Calculated properties

[r2SCAN] amorphous In-Ga oxide (In:Ga = 2:1), In atom (bonded to 5 O; 3.88 Å from the defect) at an O vacancy (charge +2; the missing O was bonded to 2 In and 1 Ga; nearest metals Ga at 2.0 Å, In at 2.0 Å, In at 2.5 Å, In at 3.4 Å and In at 3.4 Å) (remark: such values missed their lab check, which had only other elements; a learned potential made the glass): ¹¹⁵In C_Q = 326 MHz, quadrupolar asymmetry = 0.73
[rev-vdW-DF2] SiH2Cl2* on Si-terminated NbSi2(10-12) precovered by N(CH3)2* at 3.9 nm⁻², simulation cell of 1.53 nm² in the surface plane (remark: an adsorbed state may be short-lived; it may split as it lands): Bader charge on the adsorbate (net) = -0.01 e, ΔWF on adsorption = 0.27 eV, wavenumber of the stiffest harmonic adsorbate mode = 2213 1/cm
[r2SCAN] SiC in P63mc, In on Si's site at the Si core of the basal 90° Shockley partial, 4H polytype, Burgers vector 1/3⟨1-100⟩, line along ⟨11-20⟩, glide plane (0001), core structure: glide set, with the double-period reconstruction, one defect per 12.3 Å of line (remark: not checked against measurements): (+1/-1) transition level above the bulk valence band maximum for the defect at the dislocation core = 0.71 eV, 0/-1 charge-state transition energy in the bulk crystal, away from the dislocation, referenced to the bulk valence band edge = 0.22 eV
[HSE06] cubic Y2O3 in Ia-3, interstitial H, net spin 0 μB at charge +1 and 1 μB at charge 0 (remark: one charge is never the lowest (negative U); such energies were too low in their lab check): Franck-Condon photoionization energy for electron release from charge 0 = 1.92 eV
[PBEsol] interphase-boundary diffusion of C along coincidence-matched Mo(110)/Ti-terminated TiN(111), near-coincidence 14:13 cell, rotated through 0.8°, TiN layer under 0.2% and -2.7% in-plane strain (remark: the same calculation in r2SCAN missed its lab check; an idealized interface): Q = E_f + E_m along [-111] (E_f = 0 if no defect must form) = 2.39 eV, Q = E_f + E_m along [1-12] (E_f = 0 if no defect must form) = 2.39 eV, activation energy difference relative to bulk diffusion, along the easiest direction = 1.05 eV, E_a,gb(min) − E_a,bulk + ΔE_seg = -1.14 eV
[r2SCAN] NiSi2 in Fm-3m, N trapped at a vacancy of Ni, N next to 3 Si: lowest of the three local vibrational mode energies of N (host atoms fixed) = 40 meV, ħω_2 of N in the frozen host (ω_1 ≤ ω_2 ≤ ω_3) = 88 meV, highest vibrational mode energy ħω of N (host atoms fixed) = 89 meV
[HSE06 on r2SCAN geometries] amorphous indium gallium zinc oxide with an atomic ratio of In:Ga:Zn = 1:2:1, O atom (bonded to 2 In and 1 Ga; 2.96 Å from the defect) at interstitial H (charge -1; as H on metal; nearest metals In at 1.7 Å, Ga at 1.8 Å, Ga at 2.5 Å, Zn at 3.1 Å and Ga at 3.4 Å) (remark: such values missed their lab check; a learned potential made the glass; usually not the lowest form at this charge; includes a lasting rearrangement of the glass): nuclear quadrupole coupling constant C_Q of ¹⁷O = 5.06 MHz
[binary-encounter-Bethe (BEB) theory on G0W0 levels//ωB97X-D3(BJ)] gaseous SnH3F, name: fluorotrihydridotin (remark: this method missed its lab check): total electron ionization (EI) cross-section maximum = 5.83 Å²
[binary-encounter-Bethe (BEB) theory on G0W0 levels//ωB97X-D3(BJ)] gaseous B(CF3)Cl2, name: dichloro(trifluoromethyl)borane (remark: not checked against measurements): energy of the electron-impact ionisation cross-section maximum = 91 eV
[transition-state theory with Eckart tunneling on ωB97M-V//ωB97X-D3(BJ)] the gas-phase abstraction Ru(acac)3 + CH3 → Ru(CH3C(O)CHC(CH2)O)(acac)2 + CH4, acac: acetylacetonate (remark: not checked against measurements): log10 of the ratio of reaction rate to collision rate at 100 °C in the high-pressure limit = -9.0, log10 of the ratio of reaction rate to collision rate at 200 °C in the high-pressure limit = -8.2, log10 of the ratio of reaction rate to collision rate at 300 °C in the high-pressure limit = -7.6, log10 of the ratio of reaction rate to collision rate at 400 °C in the high-pressure limit = -7.2
[LAK on r2SCAN geometries] amorphous In-Ga-Zn oxide (In:Ga:Zn = 1:1:4), Ga atom (bonded to 4 O; 2.95 Å from the defect) at an O vacancy (charge +2; the missing O was bonded to 1 Ga and 3 Zn; nearest metals Ga at 1.8 Å, Zn at 2.0 Å, Zn at 2.3 Å, Zn at 2.5 Å and Ga at 2.9 Å) (remark: such values missed their lab check; a learned potential made the glass): NQCC C_Q for Ga-71 = 22.7 MHz
[optB88-vdW on rev-vdW-DF2 geometries] (111) face of bare gold, ordered monolayer of the sulfonic acid C8H18O3S (R-SO3H → RSO3* + ½ H2, R = octyl), packing density 4.58 molecules/nm², 1 per supercell (remark: not checked against measurements; noisy by about 0.05 eV; without the herringbone reconstruction): work function Φ of the uncoated substrate = 5.46 eV
[PBE0-D3(BJ)] gas-phase reaction GaMe2(iPr) → GaHMe2 + propene (remark: the same calculation in ωB97M-V missed its lab check): entropy of activation at 298 K and 1 bar (one step) = -18 J/(mol K)
[PBEsol (partly with r2SCAN force constants) + T-matrix and Boltzmann transport] zincite (ZnO), copper-on-zinc substitution, orientation-averaged, defect charge +1, spin moment 2 μ_B, concentration 1·10²⁰ cm⁻³, neglecting scattering by free electrons and holes (remark: the same calculation in r2SCAN missed its lab check on dopants that give free carriers; the defect's scattering is probably a little low; leaves out scattering by the defect's spin or reorientation; the change in the bonds probably reaches beyond the atoms calculated; from a small supercell, whose images affect the defect strongly; sensitive to a small gap between the defect's levels): lattice thermal conductivity at 300 K with defect scattering from force-constant changes only = 36.2 W/mK
[HISS + transition-state theory with r2SCAN prefactors] interstitial H in amorphous In-W oxide (In:W = 5:1), 165-atom sample no. 3 (remark: a learned potential made the glass; the activation energy is too high, to judge by measurements on In-Ga-Zn oxides): log10 of the defect diffusivity in cm²/s, charge +1, 100 °C = -18.0, log10 of the defect diffusivity in cm²/s, charge +1, 200 °C = -14.5, log10 of the defect diffusivity in cm²/s, charge +1, 300 °C = -12.3, log10 of the defect diffusivity in cm²/s, charge +1, 400 °C = -10.7
[ωB97M-V//r2SCAN+rVV10] MeNH2 adsorbed on bare monoclinic HfO2(-111), intact molecule, surface coverage 0.76 nm^-2: binding energy to the surface (negative if bound) = -1.63 eV
[r2SCAN] beta-Ga2O3, lithium-on-gallium substitution adjacent to a hafnium-on-gallium substitution, ground-state configuration in each charge state (remark: the supercell may bias an open shell's anisotropy; not checked against measurements): algebraically smallest eigenvalue of P_ij, the elastic dipole tensor, in the +1 charge state with E_F at the valence-band edge (positive if the crystal expands) = 8.1 eV, elastic dipole tensor, middle principal component, q = +1, E_F at VBM, positive if the defect expands the lattice = 11.0 eV, largest eigenvalue of the defect force-dipole tensor at charge +1, with the Fermi level at the valence band edge (positive when the defect expands the lattice) = 11.8 eV
[ωB97M-V//ωB97X-D3(BJ)] reactant complex of the gas-phase reaction Hf(MeCp)2(CH3)2 + Si(OH)2(OSiH3)2 → Hf(OSi(OH)(OSiH3)2)(MeCp)2(CH3) + CH4, singlet; second reactant: a molecular model of a geminal silanol; surface modeled: silica (remark: not checked against measurements): 298 K enthalpy referenced to the isolated reactants = -31.4 kJ mol⁻¹
[a mean-field microkinetic model on RPBE//rev-vdW-DF2 (worse than guessing on published processes)] thermal ALD of Ir on Ir(111) from Ir(Me-amd)(CO)2, then HCOOH, doses: 10 Pa for 2 s then 100 Pa for 10 s, with 5 s purges, Me-amd: N,N'-dimethylacetamidinate (remark: this model missed its lab check; the model has no sink for the precursor's carbon, so any that stays limits growth; no growth of Ir, with solid C favoured; that may be false, as this functional puts deposition too far uphill; not yet steady): net per-cycle Ir growth at 300 °C = 0.13 atoms/nm²
[transition-state theory on r2SCAN+rVV10] clean α-quartz SiO2(0001) with siloxane-bridge termination, etch step (*O)SiF3 + HF(g) → *OH + SiF4(g) (HF breaking the last Si-O back bond; once the site has reacted with 3 HF), periodic slab with a lateral area of 1.44 nm² (remark: this method missed its lab check on barriers): log base 10 of the number of barrier crossings per second per open site from the gas at 25 °C and 1 Torr = -8.2, log base 10 of the number of barrier crossings per second per open site from the gas at 250 °C and 1 Torr = -3.8, log base 10 of the number of barrier crossings per second per open site from the gas at 600 °C and 1 Torr = -1.4, log base 10 of the per-second reaction rate constant of the adsorbed species at 25 °C = -2.6, log base 10 of the per-second reaction rate constant of the adsorbed species at 250 °C = 3.7, log base 10 of the per-second reaction rate constant of the adsorbed species at 600 °C = 7.1
[RPBE on r2SCAN geometries] RuAl in Pm-3m, ruthenium vacancy hopping, self-diffusion (remark: not checked against measurements; activation energies built on it missed their lab check): migration energy for three-dimensional diffusion = 2.01 eV
[HSE06 on r2SCAN geometries] amorphous Ga-Zn oxide (Ga:Zn = 2:1), Ga atom (bonded to 4 O; 2.43 Å from the defect) at interstitial H (charge -1; as a hydroxyl; nearest metals Ga at 2.4 Å, Zn at 2.5 Å, Zn at 2.6 Å, Zn at 2.6 Å and Ga at 2.7 Å) (remark: such values missed their lab check; a learned potential made the glass; metals trap two of the electrons; includes a lasting rearrangement of the glass): NQCC C_Q for Ga-71 = 12.4 MHz
[r2SCAN+rVV10 on r2SCAN geometries] MoSi2 in I4/mmm, cleavage along a (001) plane doped with W at Mo sites, C11b structure, 2.44 W per nm² or 1 per 4 primitive cells of the plane, charge-neutral cell, cleaved between atomic planes 1.33 Å apart, Si-terminated on both sides (remark: not checked against measurements): segregation energy per W atom from the bulk to the relaxed fracture surface (negative for an embrittler) = 0.16 eV, relative change in relaxed cleavage energy compared with the pristine crystal = 1.1 %, relaxed cleavage energy (sum over both faces) = 5.54 J m-2
[LDA on r2SCAN+rVV10 geometries] a shorted capacitor of wurtzite ZnO (0001) between CoAl(110) electrodes, 8 cation planes thick, CsCl-type CoAl strained to fit the film, single domain (remark: the same calculation in HSE06 missed its lab check; an interface reacted; carriers spilled into the film in r2SCAN+rVV10, so barriers and fields reflect a pinned band edge, not the interface): electron Schottky barrier height with polarization pointing away from the interface = -1.00 eV, Φ_n (P pointing toward the interface) = -0.05 eV, hole barrier height for polarization directed away from the interface = 1.75 eV, p-type Schottky barrier with polarisation pointing towards the interface = 0.80 eV